Simulation summary

Formula, Symmetry, Case, Functional, Remark, Result, measured
rock-salt lead telluride, "Fm-3m, no. 225", "neutral Pb monovacancy (V(Pb)), 32-atom cell, Te-rich", DFT (LDA), -, formation energy E_f 1.32 eV, -
Cs4F2ICl, "P4/m, no. 83", -, PBE+D4, doubtful: it includes the strain energy of another functional's geometry, enthalpy of formation -2.23 eV per atom, -
Al10MoW, "P312, no. 149", -, PET-OMat-S (machine-learned potential), -, Voigt–Reuss–Hill shear modulus 100.8 GPa; isotropic Young's modulus in the Voigt–Reuss–Hill (VRH) scheme 244.8 GPa; single-crystal elastic constant C11 258.3 GPa; single-crystal elastic constant C12 73.98 GPa; single-crystal elastic constant C13 81.65 GPa; single-crystal elastic constant C33 296.6 GPa, -
(11-20) CuPt surface, "P-6m2, no. 187", 5.5 Å film, DFT-PBE, -, vacuum work function 5.12 eV, -
Sb4SSeTe4, "Pm, no. 6", "sheet, 1 layer", HSE06@PBE, doubtful, EA 4.46 eV, -
LiCu3, I4/mmm, "(100) surface, 9.1 Å film", DFT-PBE, -, mean distance to the closest neighbouring atom 2.505 Å; geometric slab thickness excluding atomic radii 7.843 Å; shortest nearest-neighbor distance 2.439 Å, -
InS, -, sheet, hybrid DFT (HSE06), -, EA 4.27 eV, -
(0001) GaInO3 surface, "R-3, no. 148", 9.5 Å film, DFT-PBEsol, -, ionization potential (IP) 6.38 eV, -
A-type Y2O3, P-3m1, "(0001) surface, 11.8 Å film", HSE06@PBE, -, computed lowest direct band-gap energy E_dir 5.828 eV, bulk Y2O3 (Ia-3): band gap = 5.6 eV (approximate value)
(010) Mg2Li3 surface, "C2/m, no. 12", 9.6 Å film, DFT-PBE, -, E_surf 0.58 J m⁻², -
Al8AsP3Sb4, R3m, -, PBE+D3(BJ), -, electron effective mass 0.22 m_e, -
Ge2Si, "I-4m2, no. 119", "neutral Ge monovacancy (V(Ge)) (next to 4 Si), 30-atom cell", WC, -, computed energy separation between the highest filled and lowest empty states 0.000 eV, -
Al5P2As3, "R3m, no. 160", -, DFT-PBE, -, lattice parameter a 3.988 Å; lattice constant c 48.85 Å; density 3.122 g/cm3; mean distance to the closest neighbouring atom 2.422 Å; shortest nearest-neighbor distance 2.387 Å, -
corundum-type In2O3, R-3c, "(0001) surface, 7.3 Å film", DFT-PBEsol, -, EA 5.11 eV, In2O3 (Ia-3): electron affinity = 4.5 eV
Zr3HfO8, "Immm, no. 71", "neutral O monovacancy (V(O)) (site 3 of 3), 24-atom cell, from the pure elements", TPSS, doubtful: it includes the strain energy of another functional's geometry, formation energy E_f 6.94 eV, -
Al2Ga3PAs4, "R3m, no. 160", -, DFT-PBEsol, -, enthalpy of formation -0.38 eV per atom, -